Computed values

| formula | space group | case | theory | remark | result | experiment |
|---|---|---|---|---|---|---|
| SrCaTi2O6 | #121 | (001) biaxial strain, ε = -2.4% | r2SCAN meta-GGA | - | out-of-plane strain ε⊥ for the (001) orientation 1.773 % | - |
| KScNb2O6 | #123 | - | GGA-PBE | - | density of states within about 0.2 eV of the Fermi energy 0.510 states/eV per atom | - |
| SnSi4C5 | #156 | under 6 GPa pressure | GGA-PBEsol | - | calculated E_gap 0.4 eV | - |
| orthorhombic iron tetraboride | - | under 10 GPa pressure | GGA-PBEsol | - | density of states within about 0.2 eV of the Fermi energy 0.320 states/eV per atom | - |
| Ag2CrO2F | C2/m | - | r2SCAN meta-GGA | - | maximum site-projected spin moment 2.920 μ_B | - |
| WMoN2Cl2 | #187 | under 5 GPa pressure | r2SCAN+rVV10 | - | density of states within about 0.2 eV of the Fermi energy 0.668 states/eV per atom | - |
| Pb3Ti2ZrO9 | #123 | - | MACE-MPA-0 (machine-learned potential) | without LO-TO splitting | maximum zone-center phonon frequency (no LO-TO splitting) 767 cm-1 | - |
| NbW2Mo3 | #12 | (001) biaxial strain, ε = +0.8% | GGA-PBE | - | density of states within about 0.2 eV of the Fermi energy 0.485 states/eV per atom | - |
| Pb2ZrHfO6 | #160 | - | GGA-PBE | - | bulk modulus B0 124 GPa | - |
| PbGeSi2N4O2 | #1 | - | LAK | - | calculated minimum vertical band gap 2.116 eV | - |
| YH3O3 | P63 | - | GGA-PBEsol | - | frequency of the lowest Γ-point optical mode (negative values denote imaginary frequencies) 149.7 cm-1; average ε∞ 3.474; direction-averaged n(0) 1.864; birefringence (ne − no) 0.064 | - |
| HfZr2TiN4 | #25 | Pmm2-type order, 46% pairs of dissimilar atoms | r2SCAN meta-GGA | - | density of states within about 0.4 eV of the Fermi energy 0.282 states/eV per atom | - |
| Ba2AgSb | #225 | (110) biaxial strain, ε = +0.5% | PBE+D3(BJ) | without LO-TO splitting | maximum zone-center phonon frequency (no LO-TO splitting) 97 cm-1 | - |
| HfTiSe4 | #11 | - | PBEsol+U+D3(BJ)-ATM | without LO-TO splitting | maximum zone-center phonon frequency (no LO-TO splitting) 286 cm-1 | - |
| Nb3ReS8 | #160 | - | GFN1-xTB (tight binding) | - | bulk modulus B0 68 GPa | - |
| SnPbGe2P2As2 | Cm | - | PET-MAD-S 1.6 (machine-learned potential) | - | heat of formation 0.1 eV/atom | - |
| SiGe | #8 | - | LAK | - | calculated minimum vertical band gap 1.396 eV | - |
| Ti3MoAl8 | #38 | - | TPSS | doubtful: it includes the strain energy of another functional's geometry | heat of formation -0.4 eV/atom | - |
| zincblende mercury selenide | - | +2.4% (111) biaxial strain, out-of-plane dimension fixed | r2SCAN+rVV10 | - | calculated E_gap 0.0 eV | unstrained HgSe (F-43m): band gap = 0.0 eV (zero-gap material) |
| GeSi3O8 | #150 | - | GGA-PBEsol | - | volume per atom 16 Å³/atom | - |
| InSbNP | #156 | (0001) biaxial strain, ε = -1% | r2SCAN+D3(BJ) | - | calculated minimum vertical band gap 0.582 eV | - |
| Hf2Sn2PtS10 | #156 | - | DFT-LDA | - | conduction-band effective mass 0.46 m_0 | - |
| EuCuCd4 | P-62m | - | PBE+U | - | total magnetic moment per atom 1.2 μ_B/atom | - |
| HfPtS4 | #10 | (100) biaxial strain, ε = +1.6% | PET-OMat-S+D3(BJ) (machine-learned potential) | - | volume per atom 20 Å³/atom | - |
| Nb2CAs MAX phase | - | (0001) biaxial strain, ε = +1.5% | MACE-MPA-0 (machine-learned potential) | - | volume per atom 15 Å³/atom | - |
| YInF6 | #123 | (110) biaxial strain, ε = -0.75% | HSE06@PBE | - | calculated E_gap 6.8 eV | - |
| W2MoReS8 | #25 | (010) biaxial strain, ε = +0.75% | PBE+D3(BJ) | - | calculated E_gap 0.0 eV | - |
| CoPd | P-6m2 | - | GGA-PBE | - | volume per atom 13 Å³/atom | - |
| ZrNb2N3 | #164 | - | GGA-PBE | - | density of states within about 0.2 eV of the Fermi energy 0.448 states/eV per atom | - |
| Cr2MnSb3 | #164 | (0001) biaxial strain, ε = +1% | GGA-PBEsol | - | volume per atom 19 Å³/atom | - |
| wurtzite mercury telluride | #186 | cell parameters taken from CdTe | GGA-PBE | - | C44 10.48 GPa; Poisson's ratio from the Hill-averaged bulk and shear moduli 0.347; longitudinal sound velocity vl (polycrystalline) 2.676 km/s; shear sound speed (polycrystalline) 1.294 km/s; elastic-constant Debye temperature TD 130.8 K | unstrained HgTe (F-43m): Poisson's ratio = 0.35 (290 K, Hill average from single-crystal stiffnesses), longitudinal speed of sound = 2.76 km/s (298 K); unstrained HgTe (cubic, F-43m): Debye temperature = 143 K |
| WVS2Se2 | P3m1 | +1% biaxial strain in the (0001) plane | PBE+D3(BJ) | - | total magnetic moment per atom 0.1 μ_B/atom | - |